First-principles data

[harmonic transition-state theory on optB88-vdW//rev-vdW-DF2] reaction Rh(cod)* → Rh(cyclo[CH2CH2CHCHCH2CHCHCH])* + H* on Rh(111) precovered with 4.0 N per nm², 1.01 nm² cell, cod: 1,5-cyclooctadiene (remark: the same calculation in rev-vdW-DF2 missed its lab check on clean surfaces' barriers; the barrier may be too low, as DFT didn't follow the whole path): log10 of the forward rate constant in s⁻¹ at 200 °C = 2.0, log10 of the forward rate constant in s⁻¹ at 300 °C = 4.0, log10 of the forward rate constant in s⁻¹ at 400 °C = 5.4, log10 of the site-normalized backward rate constant in s⁻¹ at unit coverages, 300 °C = 8.3